First-principles data

We ran r2SCAN+rVV10 on SnP2O6 (Pbca, no. 61) and found that its formation energy from the elements is -2.15 eV atom⁻¹. When K4MgF6 (R-3c) is calculated with r2SCAN, the formation energy from the elements is -3.20 eV atom⁻¹. We ran r2SCAN on MgAl2Si2 (P-3m1, no. 164) and found that its formation energy from the elements is -0.02 eV atom⁻¹. When Ti7Nb3Ga3Sb3 (P-62m, no. 189) is calculated with r2SCAN, the formation energy from the elements is -0.48 eV atom⁻¹.